at 1550 nm, r²SCAN carried to HSE06's gap by Miller's rule run on BaTi2O5 (barium dititanate) (space group C2) finished: maximum SHG coefficient d for all-parallel polarizations at 1550 nm = 6.84 pm/V, d_powder(1550 nm) = 3.87 pm/V, phase-matched figure of merit d_eff²/n³ at 1550 nm = 0.18 pm²/V², maximum phase-matched d_eff at 1550 nm = 1.29 pm/V